Calculated properties

Cu2SiSe3 (space group Cc) was studied in r²SCAN, where its mean Cu on-site force constant equals 66 N/m, its mean Si on-site force constant equals 205 N/m and its mean Se on-site force constant equals 150 N/m.
Within r²SCAN, Mn4Al11 (space group P-1) is found to have a mean Mn on-site force constant of 179 N/m and a mean Al on-site force constant of 132 N/m.
Within r²SCAN, ZnSiF6 (space group R-3) is found to have a mean Zn on-site force constant of 169 N/m, a mean Si on-site force constant of 617 N/m and a mean F on-site force constant of 190 N/m.
Within r²SCAN, Zr2NiP (space group P21/m) is found to have a mean Zr on-site force constant of 154 N/m, a mean Ni on-site force constant of 126 N/m and a mean P on-site force constant of 169 N/m.
P2 Pt1 Si3 (space group P1) was studied in r²SCAN, where its mean Pt on-site force constant equals 261 N/m, its mean Si on-site force constant equals 226 N/m and its mean P on-site force constant equals 238 N/m.
Within r²SCAN, B1 Pd3 (space group Pnma) is found to have a mean Pd on-site force constant of 151 N/m and a mean B on-site force constant of 108 N/m.
O6 Sb1 Sr2 Y1 (space group R-3) was studied in r²SCAN, where its mean Sr on-site force constant equals 97 N/m, its mean Y on-site force constant equals 282 N/m, its mean Sb on-site force constant equals 606 N/m and its mean O on-site force constant equals 186 N/m.
Within r²SCAN, In2 O5 Sn1 (space group Cmcm) is found to have a mean In on-site force constant of 272 N/m, a mean Sn on-site force constant of 410 N/m and a mean O on-site force constant of 212 N/m.
Within r²SCAN, C-type Pr2O3 is found to have a mean Pr on-site force constant of 217 N/m and a mean O on-site force constant of 135 N/m.
Within r²SCAN, Na2Sb4O7 (space group C2/c) is found to have a mean Na on-site force constant of 56 N/m, a mean Sb on-site force constant of 315 N/m and a mean O on-site force constant of 191 N/m.
Within r2SCAN+rVV10, As1 Bi1 S3 (space group Pnma) is found to have a mean Bi on-site force constant of 99 N/m, a mean As on-site force constant of 107 N/m and a mean S on-site force constant of 90 N/m.
Within r²SCAN, Ti4Ge3Si (space group P21/m) is found to have a mean Ti on-site force constant of 167 N/m, a mean Ge on-site force constant of 183 N/m and a mean Si on-site force constant of 187 N/m.
ErPdSb (space group F-43m) was studied in r²SCAN, where its mean Er on-site force constant equals 131 N/m, its mean Pd on-site force constant equals 101 N/m and its mean Sb on-site force constant equals 131 N/m.
ordered Mg0.5Cd0.5Te (space group Pmc21) was studied in r2SCAN+rVV10, where its mean Mg on-site force constant equals 80 N/m, its mean Cd on-site force constant equals 76 N/m and its mean Te on-site force constant equals 99 N/m.
Within r²SCAN, Co1 Pa1 S3 Tl1 (space group Cmcm) is found to have a mean Tl on-site force constant of 18 N/m, a mean Co on-site force constant of 108 N/m, a mean Pa on-site force constant of 198 N/m and a mean S on-site force constant of 108 N/m.
CrVO4-type InPO4 was studied in r²SCAN, where its mean In on-site force constant equals 264 N/m, its mean P on-site force constant equals 1005 N/m and its mean O on-site force constant equals 348 N/m.
Within r2SCAN+rVV10, As1 Ga3 Se2 Te1 (space group Cm) is found to have a mean Ga on-site force constant of 147 N/m, a mean As on-site force constant of 177 N/m, a mean Te on-site force constant of 129 N/m and a mean Se on-site force constant of 120 N/m.
Sr3Bi2 (space group R-3) was studied in r2SCAN+rVV10, where its mean Sr on-site force constant equals 53 N/m and its mean Bi on-site force constant equals 64 N/m.
Within r²SCAN, Ba2 F6 O1 Sn1 (space group Cc) is found to have a mean Ba on-site force constant of 97 N/m, a mean Sn on-site force constant of 534 N/m, a mean O on-site force constant of 263 N/m and a mean F on-site force constant of 89 N/m.
Ga1 N1 (space group P42/mnm) was studied in r²SCAN, where its mean Ga on-site force constant equals 303 N/m and its mean N on-site force constant equals 306 N/m.
Er1 Mo4 Na5 O16 (space group I41/a) was studied in r²SCAN, where its mean Na on-site force constant equals 52 N/m, its mean Er on-site force constant equals 204 N/m, its mean Mo on-site force constant equals 947 N/m and its mean O on-site force constant equals 256 N/m.
Within r2SCAN+U+rVV10, Cl3 Co1 Rb1 (space group P63/mmc) is found to have a mean Rb on-site force constant of 20 N/m, a mean Co on-site force constant of 108 N/m and a mean Cl on-site force constant of 66 N/m.
Within r²SCAN, Ba1 Gd2 O5 Zn1 (space group Pnma) is found to have a mean Ba on-site force constant of 86 N/m, a mean Gd on-site force constant of 236 N/m, a mean Zn on-site force constant of 170 N/m and a mean O on-site force constant of 137 N/m.
Within r2SCAN+rVV10, Cs3Nb2Br9 (space group P63/mmc) is found to have a mean Cs on-site force constant of 24 N/m, a mean Nb on-site force constant of 230 N/m and a mean Br on-site force constant of 68 N/m.